Computed values

Within DFT (PBEsol), cesium telluride (Pnma, no. 62) is found to have a static dielectric constant κ of 9.
Within DFT (r2SCAN), Ba₄SbTe₂I (I4/mmm, no. 139) (remark: doubtful) is found to have a static dielectric constant κ of 13.
Na₂YAgI₂Br₄ (P1, no. 1) was studied in DFT (r2SCAN), where its static dielectric constant κ equals 7.
SrCaAl2Si2O8F2 (C2) (-2.25% biaxial strain in the (010) plane) was studied in DFT (PBEsol), where its static dielectric constant κ equals 9.
Within DFT (r2SCAN), LiCd2AlSe4 (I-4) is found to have a static dielectric constant κ of 9.
Within DFT (PBEsol), Ca₆PtO₈ (Fm3̄m, no. 225) is found to have a static dielectric constant κ of 12.
Within DFT (PBEsol), Sn₂OFBr (Cmme, no. 67) (under +1.8% shear between [010] and [001]) is found to have a static dielectric constant κ of 54.
rock-salt CaO (Fm-3m) (at 4 GPa) was studied in DFT (r2SCAN), where its static dielectric constant κ equals 13. As measured, CaO (NaCl type, Fm-3m) at ambient pressure has a static permittivity of 12.
potassium bromide (P4₂/mnm, no. 136) was studied in DFT (PBEsol), where its static dielectric constant κ equals 3. Experiment gives KBr (Fm-3m) a static permittivity of 4.7 (291 K, at 63 MHz, powder value converted to compact solid, high-frequency powder measurement).
Zn3CdS4 (P-43m) was studied in DFT (r2SCAN), where its static dielectric constant κ equals 9.
LaYMo₂N₆ (Pm, no. 6) (-2.4% axial strain in the [001] direction) was studied in DFT (PBEsol) (remark: doubtful), where its static dielectric constant κ equals 27.
Within DFT (r2SCAN), Ca₂OsO₆ (P3̄, no. 147) is found to have a static dielectric constant κ of 31.